Calculated properties

an extra S atom in amorphous W2N, mean over cells, without zero-point energy by r2SCAN (remark: not checked against measurements; a site's energy may be too low, if the glass itself settled; the glass itself settled at a saddle, which makes this unsure; a cell of the glass isn't fully settled; the settled glass's own saddles weren't calculated, which makes the barrier unsure; a most stable site has a host atom moved to another place, and a lower one may have been missed; an unconverged hop may be higher; leaves out a cell with no converged saddle; for H in metallic glasses such barriers are mostly above the measured ones; a learned potential made the glass) => activation energy for diffusion Q_d 3.85 eV
amorphous 3:1:1 indium-gallium-zinc oxide, In atom (bonded to 4 O; to 5 O without the defect; 2.74 Å from the defect) at an O vacancy (charge +2; the missing O was bonded to 2 In, 1 Ga and 1 Zn; nearest metals Zn at 2.3 Å, In at 2.5 Å, In at 2.7 Å, Ga at 2.9 Å and In at 3.1 Å) by r2SCAN (remark: such values missed their lab check, which had only other elements; a learned potential made the glass) => ¹¹⁵In quadrupolar coupling constant C_Q -319 MHz, quadrupole asymmetry parameter η 0.40
SiH3CH3 adsorbed on Ni-terminated δ-Ni2Si(100) (axes b < a < c) precovered with 22.9 Ni per nm², 1.05 nm² cell by RPBE//rev-vdW-DF2 (remark: the same calculation in rev-vdW-DF2 missed its lab check on clean surfaces; an adsorbed state may be short-lived; it may split as it lands) => energy of adsorption (negative = exothermic) -0.98 eV, adsorption energy relative to that on the clean surface (positive = destabilized) 0.06 eV
hexafluorobutadiene adsorbed on GaN(0001), with NH2 on three in four of the top Ga atoms and NH3 on the rest, non-dissociative adsorption, θ = 0.95 nm⁻² by RPBE-D3//r2SCAN+rVV10 (remark: not checked against measurements; the slab has an unscreened polarization field; at best metastable, as a reacted form is lower in r2SCAN+rVV10) => adsorption energy, defined as E(adsorbate/surface) − E(surface) − E(free adsorbate) -0.31 eV
reaction intermediate along the gas-phase insertion pathway from WO2Cl2 and GeH2 to WO2(GeH2Cl)Cl, in the singlet state, with the new bonds and those yet to be cleaved by ωB97M-V//ωB97X-D3(BJ) (remark: not checked against measurements) => enthalpy at 298 K with respect to the infinitely separated reactants -122.0 kJ mol⁻¹
HfSiO4 (I41/amd), La on Hf's site next to interstitial H, charge +1, spin 1/2, about C1 symmetry, nucleus: H with 1 O at 0.99 Å and 1 La at 2.64 Å, part of the defect, 6.73 Å from the atom with the most spin by HSE06 (remark: the defect's images may have set the spin's place) => ¹H Fermi contact coupling 0.01 MHz, ¹H anisotropic hyperfine constant b (A∥ = a + 2b) 0.29 MHz, integrated spin magnetization in the atom's Voronoi volume 0.000 electrons
sublimation 1/2 Nb2(C3H9NSi)2(NMe2)6(s) → NbC9H27N4Si(g) (C3H9NSi has SMILES C[Si](C)(C)[N-2]), molecular crystal, space group P-1, Z = 6 in the primitive cell, hypothetical structure based on the Ta analogue by r2SCAN-D4//rev-vdW-DF2 (remark: the same calculation in rev-vdW-DF2 missed its lab check on differences between like compounds) => sublimation energy at 0 K without ZPE 110.0 kJ mol⁻¹, enthalpy of sublimation at 298 K, estimated as the static sublimation energy minus 2RT 105.1 kJ mol⁻¹
homogeneous gas reaction in which Ru(CO)3 oxidatively adds PH3 to afford RuH(PH2)(CO)3 by ωB97X-D3(BJ) => q(Ru) (Hirshfeld, reactant 1) 0.20 e, r(P-H) for the reacting bond of reactant 2 1.42 angstrom, MBO of the reacting P–H bond in reactant 2 0.98, net atomic charge of P in the second reactant from Hirshfeld analysis 0.02 e
baddeleyite (ZrO2), Ga incorporated on the Zr sublattice adjacent to Al incorporated on the Zr sublattice, charge -1, spin 1/2, about C1 symmetry, nucleus: Zr with 7 O at 2.03 to 2.29 Å, 2.23 Å from the atom with the most spin by HSE06 (remark: this charge is never the stable one; the isotropic part lacks core polarization) => ⁹¹Zr dipolar hyperfine term T (A∥ = a_iso + 2T) -0.63 MHz
V2N (#162), Y solute, chemical potentials bounded by the elemental phases or spontaneous vacancy formation, competing compounds not considered by RPBE on r2SCAN geometries (remark: the same calculation in r2SCAN missed its lab check) => equilibrium activation energy for diffusion by the V vacancy mechanism, relative to its most stable site (V-rich limit) 4.54 eV, equilibrium activation energy Q for diffusion via V vacancies in the N-rich limit, measured from its lowest-energy site 3.26 eV
bare Co(0001) slab, surface Co atom (bonded to 9 Co, and to Mg of the adsorbate; 0.1 Å below the adsorbate-free surface's top heavy atom; one of 3 alike) beside intact adsorbed MgCp2, coverage = 1.19/nm2 by r2SCAN+rVV10 (remark: partly dissociated, with a bond stretched by over 18%; at best metastable, as a reacted form is lower) => smallest bond length d(Co–Co) 2.35 angstrom, length of the longest cobalt–cobalt bond 2.51 angstrom, length of the Co-Mg bond to the adsorbed species 2.60 angstrom
NH2 adsorbed on Mo(110) precovered with 1.1 PhMe per nm², cell cross-section 1.75 nm^2 by r2SCAN+rVV10//rev-vdW-DF2 (remark: the same calculation in rev-vdW-DF2 missed its lab check on clean surfaces) => formation energy relative to NH3(g) and H2(g) -1.21 eV
InGaZnO4 (R3m) with W on 4% of the Ga sites (4.9×10²⁰ cm⁻³), crystal with Ga and Zn in separate layers, periodic array of neutral dopants, at the undoped r2SCAN lattice, site symmetry 3m, no spin-orbit coupling by TASK on r2SCAN geometries (remark: not checked against measurements; another form is close in energy, and other methods may prefer it) => Fermi level position with respect to the conduction band edge (E_F − E_c) 0.707 eV
bare Ge(100) p(2×2) surface with tilted dimers, C atom (in C2H6N; bonded to 3 H and N; one of 2 alike) of the adsorbed product of the step ZrCp(NMe2)3 → Zr(C5H5)(NMe2)2* + NMe2*, coverage = 0.78/nm2 by r2SCAN+rVV10 (remark: the product may have lower forms) => shortest C–H bond 1.09 angstrom, length of the longest carbon–hydrogen bond 1.11 angstrom, C–N bond length 1.45 angstrom, height h above the top non-H atom of the adsorbate-free slab 1.3 angstrom
bare Al(111), ordered monolayer of the thiol C7H8S (R-SH → RS* + ½ H2, R = benzyl), 3.63 molecules per nm², 1 per cell by rev-vdW-DF2 (remark: not checked against measurements) => bare-surface work function Φ_0 4.25 eV
amorphous Ga-Zn oxide (Ga:Zn = 1:5), Ga atom (bonded to 4 O; 3.61 Å from the defect) at an O vacancy (charge +2; the missing O was bonded to 4 Zn; nearest metals Zn at 1.6 Å, Zn at 1.9 Å, Zn at 2.2 Å, Zn at 2.5 Å and Zn at 3.1 Å) by r2SCAN (remark: such values missed their lab check; a learned potential made the glass; includes a lasting rearrangement of the glass) => NQCC C_Q for Ga-71 13.4 MHz, quadrupole asymmetry parameter η 0.86